CoCuAl₂ (P4/mmm, no. 123), (110) face, thickness t = 4.0 Å | GGA-PBEsol | work function: 4.75 eV
B6P5As (Cm), Si substituting for P (site 5 of 5), 10% Si | GGA-PBEsol | computed largest gap near EF: 0.845 eV | computed ε(lowest unoccupied) − ε(highest occupied): 0.000 eV
ordered Sn₀.₁₂₅Ge₀.₆₂₅Si₀.₂₅ (R3m, no. 160), neutral Ge monovacancy (VGe) (site 2 of 5), simulation box of 32 atoms | LDA | density of states within about 0.4 eV of the Fermi energy: 0.184 states/eV per atom
WNb₃S₇Se (P3m1, no. 156), neutral S monovacancy (VS) (site 6 of 7), simulation box of 36 atoms | GFN1-xTB (tight binding) | density of states within about 0.4 eV of the Fermi energy: 0.796 states/eV per atom
Ag₈S₃O (F4̄3m, no. 216) | LDA (remark: doubtful: the cell and its end members may not have kept one structure) | alloy formation enthalpy from the Pn3̄m parent compounds Ag₂O and Ag₂S: 36.48 meV atom⁻¹
Bi₂InSbS₂Te₄ (Pm, no. 6), atomically thin sheet, thickness of 2 layers | vdW-DF-cx (remark: doubtful) | ionisation energy: 5.05 eV
Ag₆AsNO₈ (P23, no. 195) | GGA-PBE (remark: doubtful: the cell and its end members may not have kept one structure) | alloy formation enthalpy from the P4̄3n parent compounds Ag₃AsO₄ and Ag₃NO₄: 13.08 meV atom⁻¹
α-ZrSi (Pnma, no. 62), (010) face, thickness t = 3.8 Å | GGA-PBEsol | work function: 3.94 eV
MoRe (R3̄m, no. 166), (101̄0) face, thickness t = 4.8 Å | GGA-PBEsol | work function: 4.23 eV
Pb2SnCd2S5 (R3m) | GGA-PBEsol | cell parameter a: 4.021 Å | c-axis lattice parameter: 48.91 Å | mass density: 6.679 g/cc | mean distance to the closest neighbouring atom: 2.797 Å | closest atom–atom distance: 2.730 Å
C15 MgCu₂, Ag substitutional on Cu (AgCu), on 1 of 16 sublattice sites | SevenNet-l3i5 (machine-learned potential) | substitution energy E_sub: 0.18 eV
Ge₇C (P4̄3m, no. 215) | GGA-PBE | ΔEf: 0.30 eV/atom